DFT results

Calculations on orthorhombic HfNbGe4 (F222, #22) ((001) biaxial strain, ε = -1.5%) with PET-MAD-S 1.6 (machine-learned potential) yield a cell volume per atom of 16.4 Å³ per atom. With PET-OMat-S+D3(BJ) (machine-learned potential), we obtain for monoclinic GeSiO4 (C2, #5) a cell volume per atom of 15.2 Å³ per atom.